Calculated properties

When cubic rhodium monotelluride (F-43m) is calculated with GGA-PBEsol, the electronic density of states near the Fermi level (within about 0.2 eV) is 0.880 states/eV per atom, the average Fermi velocity is 6.598 10⁵ m/s and the energy relative to the P63/mmc phase is 328.1 meV/atom.
When trigonal Al3AuCo (P3m1) is calculated with GGA-PBEsol, the electronic density of states near the Fermi level (within about 0.2 eV) is 0.231 states/eV per atom.
We ran GGA-PBE on rhombohedral GaInAsSb (R3m) (under biaxial strain of -2% in the (0001) plane) and found that its electronic density of states near the Fermi level (within about 0.2 eV) is 0.135 states/eV per atom, its ΔE vs. the undeformed cell is 6.986 meV/atom and its average in-plane stress (tensile positive) is -1.851 GPa.
When CoSe (P63/mmc) is calculated with GGA-PBE, the electronic density of states near the Fermi level (within about 0.2 eV) is 1.000 states/eV per atom and the average Fermi velocity is 3.368 10⁵ m/s.
We ran GGA-PBE on Ni2GaAs (Pmn21) (+2% uniaxial strain along [010]) and found that its electronic density of states near the Fermi level (within about 0.2 eV) is 0.387 states/eV per atom, its ΔE vs. the undeformed cell is 1.528 meV/atom and its applied uniaxial stress (σ > 0 for tension) is 1.658 GPa.
When TiS (R-3m) is calculated with PW91, the electronic density of states near the Fermi level (within about 0.2 eV) is 0.821 states/eV per atom.
We ran GGA-PBE on BiRuO3 (R3c) (+0.5% biaxial strain in the (0001) plane) and found that its electronic density of states near the Fermi level (within about 0.2 eV) is 0.693 states/eV per atom, its ΔE vs. the undeformed cell is 0.543 meV/atom and its average in-plane stress (tensile positive) is 1.577 GPa.
When tetragonal PtRuMn6N2 (P4/mmm) (under biaxial strain of -0.75% in the (001) plane) is calculated with GGA-PBE (remark: doubtful), the electronic density of states near the Fermi level (within about 0.2 eV) is 0.764 states/eV per atom, the spin polarization P close to the Fermi level is 29.94 % and the maximum atom-resolved spin moment is 3.121 μ_B.
We ran rev-vdW-DF2 on NiO (Fm-3m) (-1.5% biaxial strain in the (001) plane) (remark: not the ground state) and found that its electronic density of states near the Fermi level (within about 0.2 eV) is 0.905 states/eV per atom, its average Fermi velocity is 3.566 10⁵ m/s, its spin polarization P close to the Fermi level is -20.19 %, its maximum atom-resolved spin moment is 0.906 μ_B, its ΔE vs. the undeformed cell is 2.206 meV/atom and its average in-plane stress (tensile positive) is -3.467 GPa. In experiments on unstrained NiO (Fm-3m), the ordered moment is 1.77 μB (for Ni).
We ran LDA on B2 cobalt monoaluminide (Pm-3m) and found that its electronic density of states near the Fermi level (within about 0.2 eV) is 0.392 states/eV per atom, its average Fermi velocity is 3.082 10⁵ m/s, its Hill shear modulus is 123.7 GPa, its aggregate Young's modulus Y (VRH) is 309.5 GPa, its C11 is 322.7 GPa and its C12 is 150.0 GPa. Experimentally, it has a Young's modulus of 300 GPa.
When cubic perovskite lanthanum cobaltate (pressure: 2.5 GPa) is calculated with r²SCAN, the electronic density of states near the Fermi level (within about 0.2 eV) is 0.816 states/eV per atom and the spin polarization P close to the Fermi level is -80.87 %.
When monoclinic VTi3C2N2 (Cm) (-3.6% equibiaxial strain in (001), other strain components zero) is calculated with optB88-vdW, the electronic density of states near the Fermi level (within about 0.2 eV) is 0.395 states/eV per atom.